amorphous SiO2 with 4.1 OH per nm², MoO2Cl2 adsorbed on a full inhibitor layer of 1,3-diisopropylimidazol-2-ylidene (bound by IiPr + H* → C9H17N2*; 0.7 per nm²), 1.45 nm² cell; r2SCAN+rVV10 (remark: not checked against measurements; one patch of a glass that a learned potential made; the slab has a lower form); adsorption energy for molecular (undissociated) adsorption, negative if favourable: -1.64 eV